Calculated properties

r²SCAN run on orthorhombic W3Ta13 (010) surface [Amm2] finished: E_surf = 2.76 J/m2
r²SCAN run on hexagonal Ir3Ni2Tb [P6/mmm] finished: cell volume per atom = 15.6 Å3/atom
r2SCAN+U run on trigonal MnZn3S4 [P3m1] finished: net magnetization = 0.00 μ_B/atom
r2SCAN, with independent particles run on CaTi2O4 [Cmcm] finished: 193 nm k value of the film = 0.91, n_film(193 nm) = 2.30, absorber thickness for OD = 3 at λ = 193 nm = 115 nm
r²SCAN run on V2Mn3Ga [Cmmm] finished: net magnetization = 0.70 μ_B/atom
r2SCAN with the gap of HSE06, with independent particles run on Mg2AuInS4 [Cm] finished: maximum refractive index over all polarization directions at a wavelength of 1310 nm = 2.43
r²SCAN run on FeCo8 [I4/mmm] finished: B_0 = 205 GPa
r²SCAN run on tetragonal chromium antimonate (CrSbO4) [I41md], (310)-oriented surface (remark: may be polar) finished: E_surf = 1.66 J/m2
r²SCAN run on orthorhombic Hf3BN2 [Immm] finished: shear elastic modulus = 181 GPa, modulus of elasticity = 434 GPa
full matrix elements in PBEsol, on HSE06's bands run on orthorhombic SnInAgS4 [Imma] finished: μ_n computed using full matrix elements = 510 cm2/V·s
r²SCAN run on monoclinic Rh3Ni8 [C2/m] finished: B_0 = 224 GPa
rev-vdW-DF2 run on rhombohedral NdPrSb2 [R-3m] finished: cell volume per atom = 32.4 Å3/atom